First-principles data

perovskite SrTiO3 with 2 In substituting for Ti and 1 O vacancy per 4 formula units, lowest arrangement found, stress-free, space group Cm, pseudocubic axes a ≤ b ≤ c
functional: PBEsol on r²SCAN+rVV10 geometries
remark: not checked against measurements
average strontium Born charge along a: 2.55 e
average Sr Born charge Z* parallel to b: 2.51 e
Born effective charge along c averaged over all Sr ions: 2.48 e
average indium Born charge along a: 3.79 e
average In Born charge Z* parallel to b: 3.32 e
Born effective charge along c averaged over all In ions: 3.35 e

perovskite SrTiO3 with 1 Mg for Ti and 2 Ta for Ti in 8 formula units, lowest arrangement found, stress-free, space group P1, pseudocubic axes a ≤ b ≤ c
functional: PBEsol on r²SCAN+rVV10 geometries
remark: not checked against measurements; its symmetry isn't settled
average strontium Born charge along a: 2.53 e
average Sr Born charge Z* parallel to b: 2.53 e
Born effective charge along c averaged over all Sr ions: 2.62 e
average magnesium Born charge along a: 2.59 e
average Mg Born charge Z* parallel to b: 2.59 e
Born effective charge along c averaged over all Mg ions: 2.72 e

Sr3Ti2O7:La,Na (RP structure, 1 La_Sr and 1 Na_Sr per 2 f.u.), lowest arrangement found, stress-free, space group P1, the ideal Ruddlesden-Popper cell's axes a ≤ b
functional: PBEsol on r²SCAN+rVV10 geometries
remark: not checked against measurements
average strontium Born charge along a: 2.41 e
average Sr Born charge Z* parallel to b: 2.44 e
Born effective charge along c averaged over all Sr ions: 2.82 e
average lanthanum Born charge along a: 4.29 e
average La Born charge Z* parallel to b: 4.21 e
Born effective charge along c averaged over all La ions: 3.56 e

SrTiO3/SrZrO3 superlattice (perovskite structure, (110) orientation), 1 and 1 cation planes in turn, stress-free, space group P21, pseudocubic axes a ≤ b
functional: PBEsol on r²SCAN+rVV10 geometries
remark: not checked against measurements
average strontium Born charge along a: 2.51 e
average Sr Born charge Z* parallel to b: 2.53 e
Born effective charge along c averaged over all Sr ions: 2.53 e
average zirconium Born charge along a: 6.41 e
average Zr Born charge Z* parallel to b: 6.38 e
Born effective charge along c averaged over all Zr ions: 5.94 e

perovskite SrTiO3 with 1 Zr for Ti in 4 formula units, (110) film at -2% biaxial strain, space group P1, pseudocubic axes a ≤ b
functional: PBEsol on r²SCAN+rVV10 geometries
remark: not checked against measurements; for one orientation of the dopants
average strontium Born charge along a: 2.52 e
average Sr Born charge Z* parallel to b: 2.56 e
Born effective charge along c averaged over all Sr ions: 2.52 e
average zirconium Born charge along a: 6.56 e
average Zr Born charge Z* parallel to b: 6.48 e
Born effective charge along c averaged over all Zr ions: 6.66 e

perovskite SrHfO3:Sc,F (1 Sc_Hf + 1 F_O per 8 f.u.), lowest arrangement found, stress-free, space group P1, pseudocubic axes a ≤ b ≤ c
functional: PBEsol on r²SCAN+rVV10 geometries
remark: not checked against measurements
average strontium Born charge along a: 2.50 e
average Sr Born charge Z* parallel to b: 2.50 e
Born effective charge along c averaged over all Sr ions: 2.51 e
average hafnium Born charge along a: 5.67 e
average Hf Born charge Z* parallel to b: 5.54 e
Born effective charge along c averaged over all Hf ions: 5.65 e

SrSnO3 with the perovskite structure, (001) film at -3% biaxial strain, space group I4/mcm, pseudocubic axes a ≤ b
functional: PBEsol on r²SCAN+rVV10 geometries
remark: not checked against measurements
average strontium Born charge along a: 2.44 e
average Sr Born charge Z* parallel to b: 2.44 e
Born effective charge along c averaged over all Sr ions: 2.76 e
average tin Born charge along a: 4.18 e
average Sn Born charge Z* parallel to b: 4.18 e
Born effective charge along c averaged over all Sn ions: 4.37 e

Ruddlesden-Popper Sr3Ti2O7 with 2 Al for Ti and 1 O vacancy in 2 formula units, lowest arrangement found, stress-free, space group Cmmm, the ideal Ruddlesden-Popper cell's axes a ≤ b
functional: PBEsol on r²SCAN+rVV10 geometries
remark: not checked against measurements
average strontium Born charge along a: 2.36 e
average Sr Born charge Z* parallel to b: 2.36 e
Born effective charge along c averaged over all Sr ions: 2.72 e
average titanium Born charge along a: 5.33 e
average Ti Born charge Z* parallel to b: 5.33 e
Born effective charge along c averaged over all Ti ions: 5.98 e